Simulation summary

aqueous oxidation of the Si-B bond of SiH2(OH)-BH3⁻ (a cluster model of boron-doped silicon) by H2SO5, 3 extra explicit H2O, preassociated etchant at 1 mol/L, multistep oxidation by ωB97M-V/SMD//B3LYP-D4 (remark: this method missed its lab check) → G_rel of the reactant complex (RC) at 25 °C, with the infinitely separated reactants set to zero 8.1 kJ mol⁻¹, relative Gibbs free energy of transition state 1 (H transfer, 25 °C, separated reactants = 0) 68.5 kJ mol⁻¹, ΔG(IM1) vs. separated reactants (bond intact, 25 °C) -16.5 kJ mol⁻¹, Gibbs free energy of TS2 (Si–O bond formation with H transfer) relative to the separated reactants at 25 °C -1.1 kJ mol⁻¹, Gibbs free energy change from the separated reactants to the second intermediate, an adduct, at 25 °C -5.2 kJ mol⁻¹, Gibbs free energy of the third intermediate (adduct) relative to the separated reactants at 25 °C -4.0 kJ mol⁻¹